Relaxed structures from a DFT study of these cases:
- an O dangling bond (backed by two Hf) with Cl in place of the O near the interface of amorphous HfO2 on monolayer MoS2
- an O dangling bond (backed by two Hf) near the interface of amorphous HfO2 on monolayer MoS2

They can include metastable forms and reference structures, such as a clean host or a free molecule. Learned potentials proposed many of the starting structures, and made any amorphous part.

A periodic cell (H7Hf46Mo16O96S32, charge -1), relaxed in r2SCAN+rVV10:
197
Lattice="12.6898 0 0 0 10.9897 0 0 0 19.6023" pbc="T T T"
S 1.411 1.372 1.518
S 4.559 1.376 1.517
S 7.73 1.373 1.48
S 10.937 1.381 1.513
S 2.986 4.114 1.539
S 6.142 4.115 1.492
S 9.346 4.103 1.49
S 12.527 4.108 1.503
S 1.42 6.865 1.498
S 4.559 6.876 1.507
S 7.732 6.862 1.465
S 10.933 6.853 1.459
S 3.003 9.627 1.503
S 6.152 9.622 1.509
S 9.348 9.643 1.486
S 12.536 9.626 1.47
Mo 9.326 0.469 3.043
Mo 7.743 3.207 3.036
Mo 12.516 5.95 3.044
Mo 6.158 5.955 3.039
Mo 9.33 5.953 3.019
Mo 1.414 8.696 3.046
Mo 7.746 8.694 3.029
Mo 10.944 8.693 3.008
Mo 12.512 0.445 3.063
Mo 2.986 0.456 3.083
Mo 6.156 0.458 3.063
Mo 1.403 3.197 3.091
Mo 4.578 3.203 3.08
Mo 10.929 3.212 3.067
Mo 2.995 5.955 3.078
Mo 4.58 8.699 3.068
S 9.348 9.59 4.549
S 1.383 1.353 4.631
S 4.578 1.369 4.638
S 7.741 1.384 4.606
S 10.898 1.367 4.617
S 3.001 4.124 4.649
S 6.178 4.132 4.608
S 9.325 4.136 4.599
S 12.504 4.14 4.625
S 1.403 6.87 4.62
S 4.594 6.867 4.623
S 7.754 6.871 4.584
S 10.907 6.867 4.565
S 2.988 9.602 4.627
S 6.179 9.609 4.62
S 12.514 9.586 4.585
H 9.019 10.1 6.681
H 11.217 7.434 7
O 2.461 2.033 7.229
H 9.005 3.406 7.158
O 12.043 2.57 7.339
O 11.874 10.653 7.268
O 9.125 10.788 7.348
H 6.272 5.43 7.418
O 12.101 7.51 7.378
O 6.687 6.302 7.539
Hf 10.703 1.189 7.552
O 1.56 4.762 7.612
O 3.61 6.624 7.608
O 5.298 3.874 7.781
O 4.276 9.79 7.816
O 8.926 2.805 7.918
O 1.874 9.773 7.967
Hf 3.069 0.509 8.322
O 5.137 1.085 8.258
Hf 3.566 4.733 8.262
O 10.985 4.978 8.349
Hf 1.016 2.851 8.351
Hf 12.629 9.283 8.421
O 7.54 8.972 8.476
Hf 0.068 5.815 8.575
Hf 3.226 8.213 8.637
Hf 6.562 2.587 8.66
Hf 5.95 10.204 8.845
O 1.266 7.505 9.06
O 7.469 0.671 9.24
O 1.01 1.108 9.305
Hf 7.176 7.036 9.257
O 10.444 0.716 9.446
O 9.087 6.432 9.427
O 10.674 8.851 9.416
Hf 9.067 10.062 9.414
O 2.949 3.205 9.577
O 7.444 4.405 9.553
Hf 9.576 4.397 9.623
O 5.268 8.083 9.566
O 0.563 4.258 9.916
O 3.66 5.57 10.136
O 3.14 0.17 10.32
O 12.154 6.548 10.445
O 0.421 9.696 10.37
O 5.917 2.535 10.517
O 11.093 3.194 10.593
O 3.028 8.288 10.766
O 5.771 10.556 10.778
O 8.408 8.542 10.856
O 8.525 2.652 10.998
Hf 10.179 7.357 10.957
O 6.476 6.226 11.084
Hf 1.137 0.521 11.205
Hf 0.85 7.921 11.189
Hf 10.275 1.571 11.333
Hf 4.595 6.965 11.306
O 8.844 10.937 11.315
Hf 7.067 1.065 11.437
Hf 2.895 4.016 11.437
O 10.224 5.342 11.389
Hf 6.812 4.164 11.56
Hf 12.168 4.683 11.654
Hf 4.012 10.178 11.861
O 1.474 5.463 11.963
O 1.764 2.309 12.092
O 11.611 8.267 12.134
O 12.017 0.761 12.204
O 4.841 4.269 12.244
O 5.207 8.592 12.501
O 2.054 10.258 12.503
Hf 8.222 9.292 12.781
O 4.55 0.628 13.014
O 6.834 2.453 13.036
O 8.171 4.692 13.028
O 9.256 7.399 12.999
O 1.476 7.904 13.048
O 3.712 6.561 13.113
O 7.125 10.893 13.19
O 9.779 1.717 13.307
O 12.293 3.588 13.378
O 9.921 9.842 13.527
O 12.162 6.159 13.644
O 2.751 4.045 13.679
Hf 1.786 6.094 14.008
Hf 11.143 0.372 14.148
O 5.996 5.961 14.149
Hf 11.034 7.949 14.075
Hf 1.308 2.606 14.152
Hf 8.499 3.061 14.31
Hf 4.618 4.475 14.443
Hf 8.02 6.294 14.419
Hf 4.981 7.735 14.361
O 7.156 8.325 14.408
Hf 1.576 9.469 14.4
Hf 5.877 0.892 14.459
O 12.226 9.606 14.553
O 1.692 0.557 14.675
O 3.529 9.112 14.84
O 4.715 2.468 15.088
O 9.973 6.181 15.139
Hf 11.551 4.801 15.18
O 0.927 4.597 15.336
O 12.422 1.77 15.353
O 1.344 7.546 15.391
O 7.49 1.812 15.544
O 10.168 3.291 15.47
O 7.772 4.555 15.523
O 3.48 5.901 15.452
O 5.687 10.305 15.655
O 10.159 0.552 15.825
O 9.909 8.733 15.884
O 2.237 2.616 16.11
O 11.957 6.586 16.392
O 5.221 7.819 16.39
O 5.26 4.44 16.499
O 7.82 6.953 16.479
Hf 7.04 8.915 16.634
O 1.602 9.694 16.649
Hf 1.255 0.741 16.728
Hf 3.854 9.523 16.861
Hf 11.207 2.115 17.046
Hf 4.212 2.484 17.068
Hf 10.135 7.124 17.108
O 11.814 4.115 17.165
O 8.055 10.561 17.178
O 3.303 0.546 17.302
Hf 1.218 4.028 17.309
Hf 0.805 7.729 17.263
O 12.042 0.145 17.431
Hf 7.113 5.13 17.402
Hf 10.228 10.2 17.365
Hf 7.721 1.599 17.517
Hf 3.912 6.016 17.5
O 3.033 7.929 17.804
O 5.766 1.557 17.902
O 1.554 5.944 17.909
O 0.525 2.244 18.019
O 3.245 4.021 18.036
O 11.564 8.473 17.953
O 5.592 9.57 18.134
O 9.722 1.325 18.201
O 7.754 3.463 18.188
O 9.148 5.671 18.231
O 8.893 8.52 18.243
H 5.753 10.501 18.376
O 5.637 6.01 18.473
H 9.518 4.859 18.598
H 8.726 8.299 19.165

A periodic cell (H7Hf46Mo16O96S32, net moment 1 μB), relaxed in r2SCAN+rVV10:
197
Lattice="12.6898 0 0 0 10.9897 0 0 0 19.6023" pbc="T T T"
S 1.506 1.305 1.507
S 4.654 1.31 1.515
S 7.822 1.307 1.474
S 11.028 1.314 1.501
S 3.086 4.046 1.533
S 6.238 4.048 1.491
S 9.441 4.04 1.48
S 12.624 4.045 1.491
S 1.515 6.802 1.492
S 4.663 6.81 1.497
S 7.827 6.8 1.467
S 11.03 6.792 1.455
S 3.098 9.563 1.498
S 6.253 9.558 1.508
S 9.446 9.575 1.488
S 12.631 9.557 1.466
Mo 9.42 0.404 3.036
Mo 7.84 3.142 3.029
Mo 6.256 5.888 3.039
Mo 9.426 5.888 3.012
Mo 12.612 5.884 3.035
Mo 1.51 8.631 3.042
Mo 7.843 8.63 3.032
Mo 11.04 8.628 3.009
Mo 3.079 0.39 3.076
Mo 6.251 0.394 3.061
Mo 12.605 0.38 3.052
Mo 1.499 3.132 3.079
Mo 4.673 3.137 3.078
Mo 11.025 3.147 3.053
Mo 3.092 5.888 3.067
Mo 4.676 8.634 3.06
S 1.473 1.288 4.616
S 4.669 1.304 4.636
S 7.837 1.322 4.6
S 10.991 1.307 4.605
S 3.092 4.061 4.643
S 6.276 4.064 4.606
S 9.424 4.07 4.589
S 12.6 4.072 4.613
S 1.498 6.804 4.612
S 4.688 6.801 4.614
S 7.852 6.803 4.584
S 11.005 6.799 4.56
S 3.084 9.536 4.622
S 6.271 9.544 4.618
S 9.446 9.53 4.553
S 12.612 9.526 4.584
H 8.989 10.104 6.679
H 11.236 7.414 6.988
O 2.414 1.999 7.206
H 8.977 3.413 7.153
O 12.025 2.574 7.339
O 11.864 10.65 7.281
O 9.105 10.793 7.344
H 6.263 5.453 7.401
O 12.108 7.494 7.394
Hf 10.692 1.185 7.539
O 6.646 6.336 7.543
O 1.536 4.761 7.612
O 3.582 6.655 7.56
O 5.285 3.891 7.746
O 4.257 9.784 7.846
O 8.898 2.829 7.926
O 1.86 9.756 7.99
Hf 3.556 4.767 8.209
Hf 3.04 0.496 8.324
O 5.106 1.095 8.262
Hf 1.01 2.843 8.328
O 11.007 4.962 8.391
Hf 12.616 9.278 8.433
O 7.501 8.996 8.486
Hf 6.525 2.604 8.647
Hf 0.069 5.824 8.586
Hf 3.222 8.194 8.672
Hf 5.919 10.227 8.868
O 1.26 7.496 9.093
O 7.441 0.696 9.246
O 0.996 1.114 9.307
Hf 7.137 7.064 9.261
O 10.417 0.736 9.441
O 9.057 6.437 9.415
O 10.642 8.861 9.414
Hf 9.042 10.081 9.409
O 2.966 3.21 9.514
O 7.403 4.426 9.55
Hf 9.54 4.407 9.621
O 5.228 8.071 9.605
O 0.664 4.259 10.004
O 3.579 5.629 10.077
O 3.112 0.163 10.325
O 12.105 6.551 10.435
O 0.394 9.687 10.382
O 5.885 2.564 10.515
O 11.091 3.219 10.584
O 3.006 8.275 10.831
O 5.742 10.594 10.803
Hf 10.139 7.372 10.944
O 8.38 8.565 10.854
O 8.512 2.689 11.001
O 6.461 6.255 11.098
Hf 1.102 0.511 11.202
Hf 0.824 7.899 11.21
Hf 10.26 1.595 11.32
Hf 2.707 4.059 11.321
O 8.818 10.96 11.315
Hf 7.05 1.099 11.427
O 10.172 5.353 11.4
Hf 4.551 6.901 11.361
Hf 6.763 4.199 11.537
Hf 12.112 4.715 11.659
Hf 3.977 10.163 11.857
O 1.414 5.595 11.957
O 1.699 2.328 12.064
O 11.569 8.265 12.133
O 11.983 0.774 12.206
O 4.758 4.442 12.179
O 5.207 8.591 12.484
O 2.026 10.275 12.513
Hf 8.188 9.327 12.772
O 6.759 2.489 13.022
O 8.1 4.72 13.036
O 9.201 7.425 13.002
O 4.464 0.604 13.075
O 1.415 7.939 13.082
O 3.685 6.616 13.241
O 7.088 10.934 13.196
O 9.743 1.734 13.296
O 12.243 3.618 13.368
O 9.889 9.864 13.518
O 2.676 4.086 13.601
O 12.122 6.185 13.666
Hf 1.712 6.123 14.022
Hf 11.113 0.39 14.146
Hf 1.257 2.633 14.129
Hf 10.986 7.978 14.07
O 5.945 6.011 14.223
Hf 8.462 3.062 14.282
Hf 4.534 4.538 14.348
Hf 7.987 6.318 14.415
Hf 5 7.842 14.371
O 7.139 8.36 14.437
Hf 1.54 9.5 14.404
Hf 5.825 0.916 14.451
O 12.187 9.621 14.565
O 1.637 0.588 14.662
O 3.492 9.143 14.855
O 4.729 2.596 15.098
O 9.932 6.213 15.146
Hf 11.496 4.821 15.187
O 12.379 1.81 15.346
O 0.867 4.603 15.322
O 1.345 7.567 15.424
O 7.453 1.832 15.528
O 10.121 3.31 15.459
O 7.765 4.567 15.522
O 3.365 5.754 15.537
O 5.644 10.303 15.643
O 10.116 0.587 15.814
O 9.868 8.761 15.88
O 2.209 2.643 16.086
O 11.926 6.618 16.405
O 5.148 7.823 16.426
O 7.792 6.963 16.505
O 5.332 4.401 16.62
Hf 1.216 0.776 16.712
Hf 7.009 8.926 16.653
O 1.568 9.731 16.653
Hf 3.816 9.571 16.867
Hf 11.16 2.136 17.039
Hf 4.17 2.528 17.084
Hf 10.108 7.17 17.111
O 8.016 10.57 17.142
O 11.765 4.139 17.166
O 3.281 0.584 17.284
Hf 1.174 4.042 17.287
Hf 0.744 7.787 17.273
O 12.015 0.17 17.4
Hf 7.213 5.096 17.384
Hf 10.196 10.238 17.365
Hf 7.694 1.59 17.497
Hf 3.718 6.106 17.484
O 5.746 1.609 17.895
O 1.528 5.982 17.885
O 2.963 7.994 17.857
O 0.489 2.269 18.002
O 3.182 4.053 18.026
O 11.521 8.518 17.957
O 5.556 9.586 18.142
O 9.701 1.279 18.201
O 7.871 3.445 18.158
O 8.845 8.556 18.244
O 9.167 5.699 18.253
O 5.525 5.806 18.387
H 5.724 10.5 18.43
H 9.577 4.916 18.639
H 8.713 8.369 19.18

A periodic cell (H7Hf46Mo16O96S32, net moment 1 μB), relaxed in r2SCAN+rVV10:
197
Lattice="12.6898 0 0 0 10.9897 0 0 0 19.6023" pbc="T T T"
S 1.438 1.351 1.514
S 4.587 1.354 1.517
S 7.758 1.355 1.477
S 10.962 1.361 1.504
S 3.015 4.093 1.54
S 6.17 4.098 1.49
S 9.37 4.086 1.484
S 12.554 4.09 1.498
S 1.447 6.845 1.5
S 7.759 6.844 1.466
S 10.96 6.837 1.457
S 4.594 6.853 1.509
S 3.029 9.605 1.506
S 6.181 9.601 1.509
S 9.377 9.624 1.484
S 12.561 9.605 1.469
Mo 9.354 0.451 3.035
Mo 7.769 3.19 3.03
Mo 6.186 5.935 3.039
Mo 9.357 5.936 3.012
Mo 12.54 5.931 3.039
Mo 1.438 8.675 3.046
Mo 7.775 8.677 3.026
Mo 10.97 8.675 3.006
Mo 3.011 0.436 3.081
Mo 6.185 0.438 3.058
Mo 12.537 0.427 3.057
Mo 1.43 3.176 3.085
Mo 4.607 3.182 3.077
Mo 10.954 3.193 3.055
Mo 3.025 5.933 3.074
Mo 4.608 8.676 3.065
S 9.378 9.576 4.546
S 1.41 1.336 4.621
S 4.607 1.349 4.631
S 7.772 1.366 4.597
S 10.924 1.352 4.604
S 3.027 4.101 4.641
S 6.207 4.111 4.604
S 9.354 4.118 4.588
S 12.527 4.117 4.614
S 1.427 6.847 4.612
S 4.623 6.845 4.62
S 10.934 6.848 4.558
S 7.785 6.853 4.58
S 3.017 9.58 4.62
S 6.208 9.589 4.613
S 12.538 9.571 4.58
H 9.036 10.094 6.697
H 11.157 7.431 7.084
O 2.443 2.024 7.203
H 9.016 3.415 7.168
O 12.04 2.57 7.315
O 11.86 10.648 7.251
O 9.115 10.804 7.343
H 6.273 5.438 7.421
O 12.073 7.511 7.375
O 6.69 6.312 7.526
Hf 10.701 1.19 7.572
O 1.554 4.767 7.599
O 3.601 6.636 7.589
O 5.292 3.883 7.768
O 4.269 9.796 7.812
O 8.929 2.803 7.918
O 1.865 9.778 7.956
Hf 3.06 0.512 8.32
O 5.128 1.092 8.252
Hf 1.009 2.856 8.341
Hf 3.562 4.745 8.258
O 10.978 4.981 8.347
Hf 12.619 9.285 8.419
O 7.533 8.981 8.475
Hf 0.062 5.818 8.576
Hf 3.219 8.218 8.636
Hf 6.551 2.594 8.662
Hf 5.941 10.211 8.848
O 1.256 7.513 9.05
O 7.461 0.68 9.24
O 0.998 1.115 9.296
Hf 7.168 7.044 9.256
O 9.079 6.438 9.427
O 10.663 8.854 9.41
Hf 9.057 10.067 9.421
O 10.45 0.712 9.458
O 7.435 4.41 9.548
O 2.941 3.207 9.557
Hf 9.567 4.403 9.626
O 5.258 8.087 9.564
O 0.559 4.262 9.908
O 3.649 5.578 10.128
O 3.127 0.173 10.316
O 12.147 6.552 10.444
O 0.41 9.702 10.364
O 5.905 2.544 10.517
O 11.087 3.198 10.59
O 3.018 8.289 10.766
O 5.759 10.569 10.778
O 8.4 8.549 10.857
O 8.518 2.662 11.001
Hf 10.171 7.362 10.958
O 6.468 6.234 11.081
Hf 1.123 0.526 11.201
Hf 0.842 7.927 11.189
Hf 10.267 1.58 11.342
Hf 4.584 6.965 11.312
O 8.836 10.946 11.318
Hf 7.058 1.074 11.438
Hf 2.882 4.016 11.429
O 10.217 5.346 11.39
Hf 6.802 4.174 11.559
Hf 12.162 4.686 11.653
Hf 4.001 10.183 11.859
O 1.469 5.467 11.96
O 1.752 2.316 12.085
O 11.602 8.274 12.133
O 12.009 0.766 12.211
O 4.829 4.291 12.239
O 5.199 8.599 12.498
O 2.04 10.263 12.499
Hf 8.214 9.3 12.784
O 4.531 0.632 13.02
O 6.82 2.462 13.036
O 8.156 4.702 13.033
O 9.246 7.406 13.002
O 1.464 7.908 13.048
O 3.706 6.573 13.129
O 7.113 10.9 13.19
O 9.77 1.723 13.314
O 12.283 3.592 13.377
O 9.912 9.849 13.534
O 12.153 6.164 13.644
O 2.742 4.048 13.672
Hf 1.775 6.099 14.007
Hf 1.299 2.612 14.15
Hf 11.027 7.956 14.073
Hf 11.135 0.378 14.154
O 5.985 5.973 14.163
Hf 8.489 3.068 14.31
Hf 4.606 4.486 14.444
Hf 8.011 6.301 14.423
Hf 4.98 7.754 14.362
O 7.149 8.335 14.415
Hf 1.568 9.476 14.397
Hf 5.864 0.898 14.456
O 12.218 9.611 14.559
O 1.683 0.564 14.676
O 3.522 9.121 14.844
O 4.713 2.483 15.094
O 9.964 6.19 15.143
Hf 11.541 4.807 15.179
O 0.915 4.599 15.333
O 12.415 1.777 15.36
O 1.342 7.552 15.392
O 7.479 1.817 15.543
O 10.158 3.297 15.475
O 7.766 4.561 15.531
O 3.456 5.886 15.467
O 5.68 10.312 15.662
O 10.149 0.562 15.835
O 9.902 8.743 15.894
O 2.232 2.623 16.112
O 11.95 6.595 16.393
O 5.209 7.825 16.399
O 5.255 4.451 16.512
O 7.808 6.96 16.488
Hf 7.03 8.924 16.639
Hf 1.248 0.748 16.729
O 1.595 9.701 16.653
Hf 3.844 9.531 16.865
Hf 11.2 2.124 17.049
Hf 4.205 2.492 17.073
Hf 10.126 7.128 17.109
O 11.806 4.124 17.169
O 8.048 10.569 17.195
O 3.296 0.555 17.31
Hf 1.21 4.034 17.305
Hf 0.797 7.738 17.261
O 12.035 0.153 17.442
Hf 7.101 5.137 17.404
Hf 10.222 10.207 17.369
Hf 7.716 1.608 17.511
Hf 3.888 6.027 17.502
O 3.024 7.941 17.822
O 5.763 1.568 17.915
O 1.553 5.952 17.912
O 0.52 2.253 18.027
O 3.235 4.024 18.049
O 11.558 8.475 17.966
O 5.581 9.589 18.145
O 9.714 1.337 18.215
O 7.748 3.473 18.199
O 9.142 5.681 18.248
O 8.884 8.523 18.252
H 5.742 10.528 18.358
O 5.616 6.006 18.496
H 9.515 4.847 18.558
H 8.711 8.275 19.165

A periodic cell (H7Hf46Mo16O96S32, charge +1), relaxed in r2SCAN+rVV10:
197
Lattice="12.6898 0 0 0 10.9897 0 0 0 19.6023" pbc="T T T"
S 1.508 1.33 1.506
S 4.656 1.332 1.513
S 7.827 1.336 1.472
S 11.031 1.34 1.492
S 3.088 4.07 1.535
S 6.239 4.08 1.488
S 9.437 4.067 1.476
S 12.625 4.07 1.488
S 1.517 6.826 1.495
S 4.673 6.829 1.506
S 7.828 6.823 1.466
S 11.029 6.82 1.45
S 3.097 9.584 1.503
S 6.255 9.58 1.505
S 9.451 9.602 1.477
S 12.63 9.584 1.464
Mo 9.425 0.431 3.023
Mo 12.606 0.408 3.048
Mo 7.838 3.171 3.021
Mo 11.023 3.173 3.041
Mo 6.256 5.915 3.037
Mo 9.427 5.916 3.003
Mo 12.608 5.91 3.029
Mo 1.507 8.654 3.04
Mo 7.848 8.658 3.02
Mo 11.041 8.656 3.001
Mo 3.079 0.415 3.076
Mo 6.254 0.417 3.051
Mo 1.501 3.156 3.076
Mo 4.677 3.161 3.072
Mo 3.098 5.912 3.063
Mo 4.679 8.653 3.055
S 11.005 6.827 4.548
S 9.45 9.561 4.541
S 1.481 1.319 4.609
S 4.677 1.328 4.623
S 7.845 1.346 4.585
S 10.993 1.335 4.59
S 3.095 4.081 4.631
S 6.278 4.089 4.6
S 9.426 4.098 4.577
S 12.595 4.095 4.601
S 1.497 6.824 4.601
S 4.692 6.824 4.615
S 7.858 6.833 4.575
S 3.088 9.557 4.61
S 6.28 9.569 4.604
S 12.607 9.554 4.573
H 9.054 10.088 6.705
H 11.117 7.426 7.128
O 2.414 2.013 7.183
H 9.019 3.418 7.174
O 11.835 10.64 7.239
O 12.022 2.57 7.302
O 9.094 10.812 7.338
H 6.26 5.444 7.415
O 12.046 7.507 7.377
O 6.673 6.321 7.517
Hf 10.686 1.189 7.583
O 1.534 4.768 7.589
O 3.58 6.645 7.566
O 5.272 3.888 7.751
O 4.248 9.795 7.815
O 8.922 2.802 7.92
O 1.846 9.774 7.952
O 5.103 1.094 8.247
Hf 3.544 4.756 8.242
Hf 3.036 0.506 8.317
Hf 0.99 2.857 8.334
O 10.963 4.98 8.351
Hf 12.6 9.284 8.419
O 7.509 8.987 8.476
Hf 0.046 5.82 8.578
Hf 3.203 8.213 8.64
Hf 6.524 2.597 8.659
Hf 5.919 10.217 8.85
O 1.237 7.513 9.05
O 7.44 0.688 9.239
O 0.973 1.116 9.289
Hf 7.143 7.051 9.253
O 9.055 6.437 9.426
O 10.639 8.853 9.405
Hf 9.036 10.07 9.424
O 10.439 0.708 9.465
O 2.925 3.205 9.531
O 7.41 4.409 9.543
Hf 9.543 4.405 9.627
O 5.232 8.082 9.569
O 0.558 4.262 9.915
O 3.613 5.59 10.11
O 3.099 0.171 10.312
O 12.123 6.552 10.442
O 0.387 9.7 10.364
O 5.878 2.551 10.515
O 11.071 3.2 10.585
O 2.997 8.284 10.778
O 5.733 10.579 10.779
O 8.38 8.554 10.857
O 8.497 2.671 11.006
Hf 10.146 7.363 10.956
O 6.447 6.238 11.079
Hf 1.096 0.524 11.197
Hf 0.821 7.924 11.191
Hf 10.246 1.585 11.345
Hf 4.557 6.948 11.325
O 8.814 10.951 11.319
Hf 7.036 1.081 11.436
Hf 2.835 4.022 11.405
O 10.191 5.346 11.393
Hf 6.773 4.181 11.553
Hf 12.136 4.689 11.65
Hf 3.975 10.178 11.852
O 1.444 5.489 11.956
O 1.718 2.323 12.073
O 11.576 8.274 12.133
O 11.985 0.769 12.218
O 4.791 4.335 12.221
O 5.186 8.599 12.489
O 2.015 10.269 12.5
Hf 8.191 9.308 12.783
O 4.495 0.622 13.03
O 6.784 2.469 13.034
O 8.12 4.709 13.037
O 9.218 7.412 13.004
O 1.435 7.915 13.054
O 3.688 6.589 13.166
O 7.086 10.908 13.189
O 9.745 1.726 13.318
O 12.254 3.599 13.376
O 9.888 9.855 13.538
O 2.712 4.054 13.655
O 12.13 6.17 13.652
Hf 1.743 6.104 14.01
Hf 1.271 2.62 14.142
Hf 11.001 7.962 14.072
Hf 11.114 0.38 14.156
O 5.956 5.987 14.188
Hf 8.461 3.068 14.303
Hf 4.571 4.502 14.434
Hf 7.986 6.306 14.425
Hf 4.974 7.787 14.363
O 7.13 8.345 14.424
Hf 1.544 9.481 14.397
Hf 5.833 0.901 14.452
O 12.193 9.613 14.566
O 1.651 0.572 14.675
O 3.497 9.13 14.85
O 4.692 2.503 15.092
O 9.938 6.198 15.149
Hf 11.513 4.812 15.18
O 0.884 4.598 15.331
O 12.388 1.785 15.361
O 1.326 7.556 15.4
O 7.454 1.819 15.538
O 10.13 3.301 15.477
O 7.749 4.562 15.538
O 3.401 5.842 15.497
O 5.656 10.309 15.662
O 10.126 0.568 15.843
O 9.873 8.751 15.903
O 2.209 2.63 16.11
O 11.924 6.602 16.402
O 5.175 7.825 16.412
O 5.247 4.442 16.526
O 7.779 6.961 16.498
Hf 7.006 8.928 16.647
Hf 1.228 0.755 16.727
O 1.572 9.709 16.657
Hf 3.818 9.54 16.869
Hf 11.176 2.131 17.051
Hf 4.181 2.504 17.073
Hf 10.097 7.133 17.111
O 11.781 4.129 17.172
O 8.024 10.573 17.2
O 3.277 0.564 17.308
Hf 1.185 4.039 17.3
Hf 0.767 7.751 17.262
O 12.012 0.16 17.44
Hf 7.084 5.133 17.403
Hf 10.195 10.211 17.377
Hf 7.696 1.612 17.503
Hf 3.829 6.05 17.503
O 2.992 7.956 17.845
O 5.744 1.579 17.915
O 1.535 5.96 17.911
O 0.497 2.257 18.027
O 11.528 8.485 17.975
O 3.207 4.03 18.055
O 9.693 1.336 18.224
O 7.742 3.475 18.201
O 5.555 9.602 18.154
O 9.119 5.689 18.263
O 8.85 8.527 18.26
H 5.716 10.544 18.356
O 5.568 5.976 18.509
H 9.496 4.851 18.556
H 8.674 8.255 19.166
